Calculated properties

Ga₂O₃ (R3m, #160)
functional: DFT-PBEsol
static dielectric constant: 20.6
lab value: Ga2O3 (C2/m): static permittivity = 10 (approximate)

SrMgO₂ (R3̄m, #166)
functional: SevenNet-l3i5 (machine-learned potential)
shear modulus (Hill average): 44.81 GPa
Young's modulus (Hill average): 115.0 GPa
elastic constant C11: 136.5 GPa
elastic constant C12: 67.73 GPa
elastic constant C13: 45.55 GPa
elastic constant C33: 212.1 GPa

TaAl12 (Im-3)
functional: SevenNet-0 (machine-learned potential)
bulk modulus: 86 GPa

SnGe4Te5 (Cm), +1.2% biaxial strain in the (001) plane
functional: DFT-r2SCAN
volume: 29.4 Å³ per atom

ZrVSi₂ (Pmn2₁, #31)
functional: PET-OMat-S (machine-learned potential)
formation energy: -0.64 eV per atom

NiSi (Pmmn)
functional: DFT-r2SCAN
formation energy: -0.41 eV per atom
lab value: NiSi (Pnma): formation enthalpy = -89.6 kJ/mol (298 K)

MoRu₂Co (P4/mmm, #123), on the lattice of NbRu2Co
functional: DFT-PBE
bulk modulus: 241 GPa

Ti6CN5 (C2/m)
functional: DFT-r2SCAN
density of states within about 0.4 eV of the Fermi level: 0.354 states/eV per atom

MoReSn₂Te₈ (P3m1, #156)
functional: DFT-PBEsol
density of states within about 0.4 eV of the Fermi level: 0.545 states/eV per atom

SnGe (P6₃mc, #186), +1.2% uniaxial strain along [0001]
functional: DFT-r2SCAN
volume: 29.0 Å³ per atom

ZrTiSe₄ (P3̄m1, #164), on the lattice of ZrSnSe4
functional: DFT-PBE
calculated band gap: 0.00 eV

FeZrVO₆ (C2/m, #12)
functional: PBE+U
largest spin moment on one atom: 4.280 μB

Ni₈GeSi₇ (Cm, #8), +1.6% biaxial strain in the (001) plane, other dimensions held
functional: BLYP
density of states within about 0.4 eV of the Fermi level: 0.309 states/eV per atom

MoWO₄ (Pc, #7)
functional: DFT-PBE
formation energy: -1.64 eV per atom

Zr2Mo5CrN8 (P2/m), at 6 GPa
functional: DFT-r2SCAN
volume: 10.1 Å³ per atom

Ni2PdSn (F-43m)
functional: DFT-PBE
density of states within about 0.2 eV of the Fermi level: 0.680 states/eV per atom
mean Fermi velocity: 5.026 10⁵ m/s